formula  symmetry  case  functional  remark  result
M-phase (P21/c) ZrO2 (110) film with 8 layers of metal ions and vacuum on both sides  -  under -1.5% biaxial strain, clean surfaces  PBEsol on r²SCAN+rVV10 geometries  not checked against measurements  surface energy per unit area (mean of both faces, relative to the equally strained crystal) 1.4 J/m^2; energy relative to the unstrained bulk monoclinic (P21/c) phase 430.5 meV per cation; energy of the corresponding bulk at the same strain with respect to unstrained monoclinic (P21/c) bulk 12.4 meV per cation; absolute vacuum-level difference between the two surfaces 0.00 eV
iridium  Fm-3m, no. 225  unsupported (111) film with a thickness of 1.78 nm, made, 8 atomic layers thick, top surface covered by an ordered oxygen overlayer at 7.8 atoms nm⁻², T = 300 K, current ∥ [10-1]  r2SCAN  not checked against measurements  ballistic conductance per unit width 32.0 G₀/nm; specific ballistic conductance G_b/A 1.39 ×10¹⁵ S/m²; ratio of ballistic conductance per cross-sectional area to that of the bulk 0.694; σ/σ_bulk (same constant τ) 0.488; ballistic conductance normalised by that of the bare film for the same transport direction 0.801
a rearranged form of bare monoclinic HfO2(001), after adsorbing 2.8 HF per nm²  -  1.05 nm² cell  HSE06//r²SCAN+rVV10  a rebuilt layer, which a real surface needn't reach  VBM of the upper half of the slab vs. vacuum -8.17 eV; lowest empty level of the top half of the slab, measured from vacuum -2.13 eV
bare Mo(110) surface  -  full inhibitor layer of butylphosphonic acid (bound by BuPO3H2 → PC4H10O3* + ½ H2), in-plane cell area 1.54 nm², areal density of 5.9 molecules/nm²  optB88-vdW//r²SCAN+rVV10  r2SCAN+rVV10 missed its lab check on layers' densities and losses; its electronic state is in doubt  average reaction energy per molecule -2.77 eV; reaction energy of putting back the most weakly held molecule -1.37 eV
Ru(0001) with one hcp-bound O atom per four top-layer Ru atoms (2×2 periodicity)  -  Si atom (bonded to N and 3 C; one of 2 alike) of intact adsorbed SiMe3(NHSiMe3), coverage 0.99 × 10¹⁴ cm⁻²  r²SCAN ΔSCF on r²SCAN+rVV10 geometries  its lab check passed, but had no case like this; the hole is probably overscreened in this small cell  silicon 2p3/2 electron binding energy below the Fermi level after calibration against a single experimental peak 100.49 eV
aluminum  Fm-3m, no. 225  [11-2] shear on (111) at fixed hydrostatic p = 8 GPa, other σ_ij relaxed, σ and ε taken with respect to the unsheared state at p  RPBE  past the first instability in r2SCAN  shear stress (true) at 17.5% applied shear strain 4.29 GPa; shear stress (true) at 19% applied shear strain 4.34 GPa; shear stress (true) at 21% applied shear strain 4.26 GPa; shear stress (true) at 24.5% applied shear strain 3.78 GPa
clean In0.5Ga0.5P(110) surface  -  reaction PH3(g) → PH2* + H* (dissociative adsorption; PH2 goes to the Ga atom and H to the P atom) at two bonded surface atoms (bare Ga and bare P), 1.36 nm² surface cell  r²SCAN+rVV10  one random arrangement of the alloy  formed P-Ga bond length in the final state (FS) 2.34 angstrom; formed H-P bond length in the final state (FS) 1.42 angstrom
gaseous AlBr3(CO)  -  name: tribromo(carbonyl)aluminium  ωB97M-V//ωB97X-D3(BJ)  -  contribution of carbon 2p atomic orbitals to the molecular orbital holding the excess electron in the relaxed anion 54 %; contribution of oxygen 2p atomic orbitals to the molecular orbital holding the excess electron in the relaxed anion 27 %; contribution of bromine 4p atomic orbitals to the molecular orbital holding the excess electron in the relaxed anion 7 %; fraction of the excess-electron orbital not spanned by the occupied free-atom shells at the anion equilibrium geometry 6 %; r.m.s. radius of the attached electron's orbital in the geometry-optimised anion 1.7 angstrom
amorphous InGaZnO4 (cooled at 3 K/ps)  -  O atom (bonded to 1 In, 1 Ga and 1 Zn; 3.05 Å from the defect) at an O vacancy holding one H (charge -1; as H on metal; the missing O was bonded to 2 Ga and 1 Zn; nearest metals Zn at 1.4 Å, Ga at 1.4 Å, Ga at 2.0 Å, Zn at 3.4 Å and Zn at 3.7 Å)  r2SCAN  such values missed their lab check; a learned potential made the glass; it may ionize in a larger cell; metals trap two of the electrons, and in HSE06 such forms are almost never as stable as charge +1  ¹⁷O quadrupolar coupling constant C_Q 3.38 MHz; asymmetry η_Q of the quadrupole coupling tensor 0.62
reactant complex (RC) for the ligand-exchange reaction IrCl3 + Zn(C2H5)2 → Ir(C2H5)Cl2 + Zn(C2H5)Cl in the gas phase  -  triplet state  PBE0-D3(BJ)//ωB97X-D3(BJ)  not checked against measurements; strong spin-orbit coupling is left out  H_rel (298 K, separated reactants as zero) -67.2 kJ mol⁻¹
SiF3N(CH3)2 adsorbed on the Si-terminated TaSi2(10-12) surface  -  -  detailed balance with unit sticking on optB88-vdW//rev-vdW-DF2  the same calculation in rev-vdW-DF2 missed its lab check on binding energies  log10(k_des/s⁻¹) at 200 °C 11.0; log10(k_des/s⁻¹) at 300 °C 12.0; log10(k_des/s⁻¹) at 400 °C 12.7
NiSi(010) (clean surface, Pnma indexing, b = shortest axis)  -  C atom (bonded to 2 C and O, and to Ni of the surface) of intact adsorbed acetylacetone (enol), coverage 0.89 × 10¹⁴ cm⁻²  r²SCAN+rVV10  the thin slab distorts; the surface is metastable, as it has a lower form  smallest bonded C–C distance 1.38 angstrom; maximum C–C bond length 1.49 angstrom; C–O bond length 1.39 angstrom; carbon–nickel bond distance to the surface 2.38 angstrom; z coordinate relative to the highest non-hydrogen atom of the slab without adsorbate 2.0 angstrom
PH3(ads) on β-Mo2N(001) (Mo/N-term.)  -  -  detailed balance with unit sticking on RPBE//rev-vdW-DF2  the same calculation in rev-vdW-DF2 missed its lab check on binding energies  log10(k_des/s⁻¹) at 200 °C 8.8; log10(k_des/s⁻¹) at 300 °C 9.9; log10(k_des/s⁻¹) at 400 °C 10.6
diamond cubic silicon  -  Ga_Si-Pt_Si, N↑ − N↓ equivalent to 1 μB at q = 0 and 0 μB at q = -1  HSE06  the spin is unsure  mass-weighted displacement ΔQ between charge states 0 and -1 3.04 amu^½ Å; largest atomic displacement between the 0 and -1 charge states 0.16 angstrom
bare Cu(111) surface  -  reaction [C4H9S]* + Si2Cl6 → Cl* + [C4H9S]Si(SiCl3)Cl2 at a full inhibitor layer of butanethiol (bound by BuSH → C4H9S* + ½ H2; 6.1 per nm²), 1.48 nm² supercell, gas pressure 10 Pa  transition-state theory on optB88-vdW//r²SCAN+rVV10  not checked against measurements; a surface atom is drawn up, over an unknown barrier; an inhibitor lifts off the surface, over an unknown barrier; from a constrained structure, not a true saddle; the final products' energy is unknown; with estimated vibrations  base-10 logarithm of the per-site net rate in s⁻¹ at 250 °C, assuming no competing reactions -21.9; base-10 logarithm of the per-site net rate in s⁻¹ at 400 °C, assuming no competing reactions -17.0; base-10 logarithm of the per-site net rate in s⁻¹ at 550 °C, assuming no competing reactions -13.9
substitutional Al_Ta in the TaN(001)-electrode/a-HfO2/TaN(001)-electrode stack  -  interface 1, first electrode layer from the oxide, 5 nitrogen and 1 oxygen neighbours, N = 8.0×10¹³ cm⁻²  LAK  one site in one model; not checked against measurements  formation energy at the electrode's Fermi level (against fcc Al and bcc Ta) -0.52 eV